Compound & Space group & System & Functional & Result \\
\hline
Cu3Au-type Ag3Au & - & - & PW91 & cell volume per atom 18 Å3/atom \\
Al2SbAs & P-4m2 & - & PBE & cell volume per atom 27 Å3/atom \\
(11-20)-oriented MgHg2STe2 surface & P3m1 & 8.9 Å film & PBEsol+D3(BJ) & valence band maximum below the vacuum level 5.4 eV \\
Ga5AlN6 & R3 & Fe_{Ga} defect (site 1 of 3), 10% Fe & MS2 & net spin magnetic moment per cell 5 μB; largest on-site spin moment 3.885 μB \\
ZrP2 & Pnma & - & revPBE & density of states N(E) averaged over approximately EF ± 0.4 eV 0.182 states/eV per atom \\
(100)-oriented ZrTaIr2Si2 surface & Pmn21 & 3.9 Å film & PBEsol & density of states N(E) averaged over approximately EF ± 0.2 eV 0.684 states/eV per atom \\
(100)-oriented ZrGa2-type TiAl2 surface & - & 9.8 Å film & r²SCAN+D3(BJ)-ATM & density of states N(E) averaged over approximately EF ± 0.2 eV 0.575 states/eV per atom \\
BaSr5GaBiO2 & P4/mmm & - & SevenNet-l3i5 (machine-learned potential) & cell volume per atom 29 Å3/atom \\